First-principles data

Calculations on a surface Co atom (bonded to H and 7 Si; 0.6 Å below the adsorbate-free surface's top heavy atom) beside reacted SiH2(NHtBu)2 (split into C8H21N2Si (on Co and Si) and H (on Co and Si)) on clean CoSi₂(111) surface with Si–Co–Si trilayer termination (coverage 0.91 per nm²) with r2SCAN ΔSCF on r2SCAN+rVV10 geometries (remark: its lab check passed, but had no case like this; its calibration, in a metal, may not carry over; other products may be lower) yield a Co 2p3/2 core-electron binding energy (CEBE) from E_F on a scale anchored to one measured line of 778.49 eV.

Calculations on a surface Co atom (bonded to H and 9 Co; level with the adsorbate-free surface's top heavy atom; one of 2 alike) beside reacted SiHMe3 (split into C3H9Si (on Co) and H (on Co)) on clean Co(0001) surface (coverage 1.19 per nm²) with r2SCAN ΔSCF on r2SCAN+rVV10 geometries (remark: its lab check passed, but had no case like this; its calibration, in a metal, may not carry over; other products may be lower; about the mean of a spin-split line) yield a Co 2p3/2 core-electron binding energy (CEBE) from E_F on a scale anchored to one measured line of 778.33 eV.

With r2SCAN ΔSCF on r2SCAN+rVV10 geometries, we obtain for a Co atom (bonded to 3 C and N, and to 2 Al and Ru of the surface) of intact adsorbed Co(CO)3(NO) on clean RuAl(110) slab (coverage 1.00 per nm²) (remark: its lab check passed, but had no case like this; its calibration, in a metal, may not carry over; at best metastable, as a reacted form is lower; less sure for a transition metal in a compound) a Co 2p3/2 core-electron binding energy (CEBE) from E_F on a scale anchored to one measured line of 778.98 eV.

With HSE06 ΔSCF on r2SCAN+rVV10 geometries, we obtain for a Co atom (in C7H5CoO2; bonded to 7 C) of reacted CoCp(CO)2 (inserted into a surface Si-Si bond) on Si(100)-(2×1), with one F on each dimer atom (coverage 0.85 per nm²) (remark: its lab check passed, but had no case like this; its calibration, in a metal, may not carry over; other products may be lower; less sure for a transition metal in a compound) a Co 2p3/2 binding energy (referenced to the vacuum level of the adsorbate-free surface, calibrated to one measured line) of 786.08 eV.

With PBEsol ΔSCF on r2SCAN+rVV10 geometries, we obtain for a Co atom (in C6H5CoO; bonded to 6 C, and to 2 Ir of the surface) of reacted CoCp(CO)2 (split into C6H5CoO (on Ir) and CO (on Ir)) on p(2×2)-O/Ir(111) (0.25 ML, fcc hollow) (coverage 0.98 per nm²) (remark: its lab check passed, but had no case like this; its calibration, in a metal, may not carry over; other products may be lower; less sure for a transition metal in a compound) a Co 2p3/2 core-electron binding energy (CEBE) from E_F on a scale anchored to one measured line of 778.88 eV.

With PBEsol ΔSCF on r2SCAN+rVV10 geometries, we obtain for a Co atom (bonded to 5 C and Co; one of 2 alike) of gaseous dicobalt octacarbonyl (Co2(CO)8) (isolated molecule) (remark: its calibration, in a metal, may not carry over; less sure for a transition metal in a compound) a Co 2p3/2 CEBE (vs. vacuum, calibrated to one measured line) of 787.26 eV.

Calculations on a Co atom (in C5H5Co; bonded to 5 C, and to 2 Si and 2 Ti of the surface) of reacted CoCp(CO)2 (split into C5H5Co (on Si and Ti), CO (on Ti) and CO (on Si and Ti)) on bare C54-TiSi2(001) (coverage 0.64 per nm²) with RPBE ΔSCF on r2SCAN+rVV10 geometries (remark: its lab check passed, but had no case like this; the thin slab distorts; the surface is metastable, as it has a lower form; its calibration, in a metal, may not carry over; other products may be lower; less sure for a transition metal in a compound) yield a Co 2p3/2 core-electron binding energy (CEBE) from E_F on a scale anchored to one measured line of 778.57 eV.

With PBEsol ΔSCF on r2SCAN+rVV10 geometries, we obtain for a Co atom (bonded to 10 C) of intact adsorbed CoCp2 on Ru(0001), with a quarter layer of O in hcp hollows (2×2) (coverage 0.99 per nm²) (remark: its lab check passed, but had no case like this; its calibration, in a metal, may not carry over; less sure for a transition metal in a compound) a Co 2p3/2 core-electron binding energy (CEBE) from E_F on a scale anchored to one measured line of 779.48 eV.